Simulation summary

We ran DFT (PBEsol) on a (110)-oriented surface of In2SbBi in I-42d, no. 122 (7.0 Å thin film) and found that its CBM depth below vacuum is 4.34 eV.
We ran HISS on a (110)-oriented surface of Gd3CuO6 in P-1, no. 2 (11.8 Å thin film) and found that its net spin moment is 2.10 μ_B/atom.
We ran HISS on Pt3Ni5 in C2/m and found that its DOS within ~0.4 eV of EF is 0.321 states/eV per atom, its spin polarisation of the electronic states near the Fermi level is -23.53 % and its maximum spin magnetic moment on a single atom is 1.232 Bohr magnetons.
We ran vdW-DF-cx on a V_{W}[0] center in ZrTa2WC4 in I-4m2, no. 119 (32 atoms per supercell, pure elements as reference) (remark: doubtful: it includes the strain energy of another functional's geometry) and found that its energy of formation is 3.00 eV.